Calculated properties

Within PBEsol on rescaled r²SCAN geometries, a free-standing 0.95 nm diameter [001] nanowire of PtSi (Pnma) (28 atoms per repeat, as Pt14Si14, 300 K, current along the wire) (remark: not checked against measurements; partly reconstructed from the ideal cut; gapped, so only thermal carriers conduct and the value is very unsure) is found to have a ballistic Landauer conductance of 1.41 G₀, a G_ballistic/A of 0.155 ×10¹⁵ S/m², a Sharvin conductance per unit area relative to the bulk value of 0.390 and a conductivity normalised by its bulk value at the same constant τ of 0.113.
The band of the C-H stretch of CH3 bonded to N (the lower in wavenumber of 2 such; 2 modes per cell) at the reacting site before the step NMe2* + H* → HNMe2 (earlier: HNMe2 dissociates at a bond to H) on clean Mo(110) surface (slab model with a cell area of 1.1 nm²) was studied in r²SCAN+rVV10 (remark: such values missed their lab check in r2SCAN+rVV10), where its ω_harm (lowest mode of the band) equals 2865 cm-1 and its maximum harmonic wavenumber among the band's modes equals 2874 cm-1.
Within r2SCAN, an O atom (bonded to 3 In and 1 Zn; 3.97 Å from the defect) at interstitial H (charge -1; as a hydroxyl; nearest metals Zn at 2.4 Å, In at 2.7 Å, In at 2.8 Å, In at 2.8 Å and Ga at 3.4 Å) in amorphous mixed oxide of indium, gallium and zinc in the atomic proportions 4:2:3 (remark: not checked against measurements; a learned potential made the glass; it may ionize in a larger cell; metals trap two of the electrons, and in HSE06 such forms are almost never as stable as charge +1; includes a lasting rearrangement of the glass; without the cell's charged background, about 0.2 eV higher per unit of positive charge; with the core hole its sign may differ) is found to have a ΔEB(O 1s, initial state) with respect to the pristine-film O average of 0.23 eV and a ΔEB(O 1s, initial state) with respect to the same site in the defect-free cell of -0.27 eV.
the gas-phase addition Mo((CH3)3CN)2(N(CH3)2)2 + HCl → Mo((CH3)3CNH)((CH3)3CN)(N(CH3)2)2Cl was studied in transition-state theory with Eckart tunneling on PW6B95-D3(BJ)//ωB97X-D3(BJ) (remark: not checked against measurements; overstated, as the saddle lies below the reactants; may be far slower at low pressure), where its log10 rate constant (cm3 molecule-1 s-1, 100 °C, high-P limit) equals -10.2, its log10 rate constant (cm3 molecule-1 s-1, 200 °C, high-P limit) equals -10.9, its log10 rate constant (cm3 molecule-1 s-1, 300 °C, high-P limit) equals -11.4 and its log10 rate constant (cm3 molecule-1 s-1, 400 °C, high-P limit) equals -11.8.
Within RPBE//rev-vdW-DF2, the reaction AlH3(N(CH3)3)* → AlH3* + N(CH3)3* on Al/Sc-terminated Al3Sc(111) precovered with 3.4 N(CH3)2 per nm² (1.16 nm² cell) (remark: the layer rearranges into a higher form than its reference, and a lower one may exist; only an estimate, as no saddle converged) is found to have an ETS relative to the gas-phase reactant of 1.32 eV and a transition-state destabilisation relative to the clean surface, both energies referenced to the gas (positive = less stable) of 1.50 eV.
Within BEEF-vdW + harmonic transition-state theory on rescaled rev-vdW-DF2 geometries and vibrations, N outdiffusion at Ru(10-15) (stepped surface) (1.0 N/nm², most stable site at 2.15–4.3 Å depth → most stable site at depth ≤ 2.15 Å) (remark: the same calculation in rev-vdW-DF2 missed its lab check) is found to have a decadic logarithm of the 200 °C rate coefficient in s⁻¹ of 2.0, a decadic logarithm of the 300 °C rate coefficient in s⁻¹ of 3.9 and a decadic logarithm of the 400 °C rate coefficient in s⁻¹ of 5.2.
An O atom (of a hydroxyl; neighbours Ga at 1.98 Å (which has 5 O), In at 2.16 Å (6 O), In at 2.51 Å (7 O); H at 1.002 Å; 1.0 Å from the defect) at interstitial H (charge +1; as a hydroxyl; nearest metals Ga at 2.3 Å, Ga at 2.4 Å, In at 2.5 Å, Ga at 3.0 Å and In at 3.0 Å) in amorphous oxide of In and Ga in the atomic ratio 1:2 was studied in r²SCAN with a full core hole (remark: such values missed their lab check; a learned potential made the glass), where its O K-edge absorption onset shift relative to the same atom without the defect equals 1.76 eV and its defect-induced shift of the same atom's O K-edge absorption centroid equals 0.99 eV.
Within r2SCAN, a Zn atom (bonded to 4 O; 3.58 Å from the defect) at an O vacancy holding two H (charge 0; as two H on metals; the missing O was bonded to 2 Ga and 1 Zn; nearest metals Ga at 1.7 Å, Ga at 2.9 Å, Ga at 3.1 Å, Zn at 3.6 Å and Ga at 3.7 Å) in amorphous oxide of Ga and Zn in the atomic ratio 1:1 (remark: such values missed their lab check; a learned potential made the glass; includes a lasting rearrangement of the glass) is found to have a zinc-67 quadrupolar coupling C_Q of 11.0 MHz and an EFG asymmetry parameter η of 0.34.